| crystal | symmetry | functional | result |
|---|---|---|---|
| CoRuRh2 | P4/mmm | r2SCAN | shear modulus 151 GPa; Young's modulus 378 GPa; Poisson ratio 0.25; density 11.6 g/cm³; hydrostatic bulk modulus 257 GPa; universal anisotropy index 0.34 |
| AuLa3SiSe7 | P63 | r2SCAN + SOC | r2SCAN gap with the coupling 1.75 eV |